Computed values

According to SevenNet-0 (machine-learned potential), beta-NiAl (lattice parameters set to NiMn values) (remark: without LO-TO splitting) has a highest Γ-point phonon frequency of 199 cm-1.
At the DFT (LDA) level, Ba2TiVS6 [No. 164] (remark: doubtful: it includes the strain energy of another functional's geometry) shows a ΔH_f of -1.70 eV/atom.